diamond cubic silicon, B–Ni defect pair (B_Si–Ni_i), charge 0, spin 1/2, about Cs symmetry, nucleus: Si with 4 Si at 2.35 to 2.37 Å, 4.68 Å from the atom with the most spin
functional: hybrid DFT (HSE06)
remark: the isotropic part lacks core polarization
isotropic part of the ²⁹Si hyperfine tensor: -12.4 MHz
A_dip(²⁹Si) (A∥ = A_iso + 2A_dip): -2.13 MHz